Computed values

compound, symmetry, case, method, remark, result
SnPtS4, -, "sheet, +0.5% biaxial strain in its plane", HSE06, -, electron affinity (EA) 4.65 eV
Sn₃CuZr₅, No. 193, -1.5% [0001] uniaxial strain, r²SCAN, -, V/N 21.0 Å³ per atom
Hf₂CN, No. 12, C2/m site ordering, PET-OMat-S (machine-learned potential), -, V/N 12.1 Å³ per atom
Zr2TaNbS4Se4, -, sheet, GGA-PBEsol, doubtful, mean density of states in a window of roughly ±0.2 eV centred on E_F 0.464 states/eV per atom